Simulation summary

LiNbF6 in R-3 by G₀W₀@r2SCAN -> calculated electronic energy gap Eg in the G0W0 approximation 9.82 eV
Co2AlGe2 in P-3m1 by r2SCAN -> incompressibility 152 GPa
Sc3GaN in Pm-3m, (210) surface by r2SCAN+rVV10 -> workfunction 3.39 eV
IrSc3O7 in C222_1 by r2SCAN -> ΔEf -2.83 eV/atom
ordered AlSb0.5P0.5 in I-42d by an optimally tuned hybrid (PBE-based, with a spin-orbit correction) -> calculated smallest vertical gap minus fundamental gap at the optimally tuned hybrid level 0.00 eV
TaZn2N3 in Cmc2_1 by r2SCAN+rVV10 -> ΔEf -0.72 eV/atom
(10-1)-oriented Al2Fe3Ge surface in C2/m by r2SCAN+rVV10 -> workfunction 4.70 eV
ZnSnAsP in I212121 by r2SCAN+rVV10 -> magnetic moment per atom 0.00 μB/atom